With DFT-LDA, we obtain for a Ni₅Si(101̄0) slab [P6̄2m, no. 189] (14.7 Å film) (remark: doubtful: it includes the strain energy of another functional's geometry) an E_surf of 3.00 J m⁻².

Calculations on a Sc₅CuZn₄(101) slab [P4/mmm, no. 123] (9.6 Å film) with PET-MAD-S 1.6 (machine-learned potential) yield an E_surf of 1.65 J m⁻².

With HISS, we obtain for a Sr₃RhIn₃Sn₂(101̄0) slab [P6̄2m, no. 189] (6.7 Å film) (remark: doubtful: it includes the strain energy of another functional's geometry) an E_surf of 0.79 J m⁻².

Calculations on a ScMoB₂(010) slab [Amm2, no. 38] (4.9 Å film) with DFT (PBEsol) yield an E_surf of 3.38 J m⁻².

Calculations on a Sn₂Ge₃Se₄Te(010) slab [Cm, no. 8] (6.1 Å film) with HSE06 hybrid DFT yield an E_surf of 0.29 J m⁻².

With optPBE-vdW, we obtain for the (11-20) surface of SrAuAs [P-6m2] (6.7 Å film) (remark: doubtful: it includes the strain energy of another functional's geometry) an E_surf of 0.84 J m⁻².

With HSE06 hybrid DFT, we obtain for a Hf₂CN(110) slab [P4/nmm, no. 129] (6.8 Å film) (remark: doubtful: it includes the strain energy of another functional's geometry) an E_surf of 1.70 J m⁻².

With HSE06 hybrid DFT, we obtain for a NiTi(100) slab [Pnma, no. 62] (10.2 Å film) (remark: doubtful: it includes the strain energy of another functional's geometry) an E_surf of 2.30 J m⁻².